Computed values

Calculations on V3GaO8 (space group Cm) with SevenNet-l3i5 (machine-learned potential) yield a lowest zone-center optical phonon frequency (negative if imaginary) of 97.08 cm^-1.
Calculations on Nb₃W (space group Pm3̄n) (+1.12% shear, axes [001] and [110]) with vdW-DF3-opt2 yield a density of electronic states g(E) within roughly 0.2 eV on either side of the Fermi level of 1.221 states/eV per atom, an energy difference ΔE with respect to the unstrained lattice of -0.015 meV per atom and a tangential stress of 0.029 GPa.